Computed values

DFT-r2SCAN predicts that an added fluorine atom in amorphous Cu50Ta50 (mean over cells, at the most stable site) (remark: a learned potential made the glass) has a distance from F to the nearest host atom of 2.13 Å and a coordination number of F of 4.